First-principles data

| Crystal | Space group | Functional | Remark | me* [m₀] |
|---|---|---|---|---|
| ordered Mg0.25Zn0.75Se0.75Te0.25 | R3m, #160 | DFT (r2SCAN) | - | 0.15 |
| NaGaS2 | I4/mcm, #140 | HISS | - | 0.27 |
| SrYCuS3 | Cmcm | DFT (r2SCAN) | - | 0.65 |
| Sn2Ge4SeTe5 | P3m1, #156 | DFT (r2SCAN) | - | 0.25 |
| LiCaP | P6_3/mmc, #194 | DFT-LDA | - | 0.49 |
| ordered WSe0.75S0.75Te0.5 | P1, #1 | r²SCAN+rVV10 | - | 0.52 |
| CuZnHgBSe4 | I-4, #82 | DFT (r2SCAN) | - | 0.09 |
| In2Ga4TeS3Se2 | Cm | rVV10 | - | 0.20 |
| Ba2TaNbO7 | Cm | DFT (r2SCAN) | - | 0.56 |
| CsLi2Sb | Fm-3m, #225 | DFT-LDA | - | 0.38 |
| Cd3MgSeTe3 | Pmm2 | OFR2 | - | 0.11 |
| Pb6S5Te | C2/m, #12 | DFT (r2SCAN) | doubtful | 0.17 |
| ordered Cs1.5Rb0.5AuP | Pm, #6 | rev-vdW-DF2 | - | 0.39 |
| ordered Hg0.25Mg0.75Te0.5Se0.5 | Amm2, #38 | DFT-LDA | - | 0.10 |
| CaGa2As2O7 | R32 | r²SCAN+rVV10 | - | 1.45 |
| PbMg5Se6 | C2/m, #12 | hybrid DFT (HSE06) | - | 0.38 |